First-principles data

CsBrF₂ (R3̄m), (0001)-plane biaxial strain: +1.5% by AM05 -> strain energy E_s -0.038 meV/atom, average in-plane stress (σ_xx + σ_yy)/2 (tensile > 0) 0.226 GPa
SnSi3 (R-3m), -1.5% biaxial strain in the (0001) plane by r2SCAN -> volume per atom 23.0 Å³ per atom
Ti₂CuIn (P4/mmm) by HSE06 -> min. optical phonon freq. at Γ (imag. as negative) 122.6 cm^-1
AuCuAl₂Se₄ (I4̄) by r2SCAN -> min. optical phonon freq. at Γ (imag. as negative) 16.90 cm^-1
Cu₃Ir₄Ga₂ (P3̄m1) by HISS -> near-Fermi-level density of states (DOS, window half-width ≈ 0.2 eV) 0.368 states/eV per atom
HfZr3O8 (Pmm2) by MACE-MPA-0 (machine-learned potential) -> volume per atom 21.8 Å³ per atom
HInO₂ (R3m) by HSE06 -> lattice constant a 3.322 Å, lattice parameter c 13.99 Å, density 5.511 g/cc, mean nearest-neighbour (NN) spacing 1.431 Å; vs expt.: HInO2 (Pmn21): density = 6.25 g/cm³ (X-ray density)
PbZn5S4Te2 (Cm) by PBEsol -> calculated lowest direct band-gap energy E_dir 1.299 eV